Computed values

formula & symmetry & system & functional & lattice thermal conductivity at 300 K, averaged over x, y and z [W/mK] & lattice thermal conductivity perpendicular to the c axis at 300 K [W/mK] & c-axis lattice thermal conductivity at 300 K [W/mK] & isotopically pure lattice thermal conductivity κ$_{pure}$ at 300 K, averaged over x, y and z [W/mK] & experiment \\
\hline
InCuSe$_2$ & P-4m2 & +3% biaxial strain in the (001) plane & PET-OMAD-S+D3(BJ) (machine-learned potential) & 6.571 & 7.269 & 5.173 & 6.634 & unstrained InCuSe2 (I-42d): thermal conductivity = 3.7 W/(m K) (298 K), thermal conductivity = 8.6 W/(m K) (273 K); unstrained InCuSe2 (chalcopyrite, I-42d): thermal conductivity = 0.086 W/(cm K) \\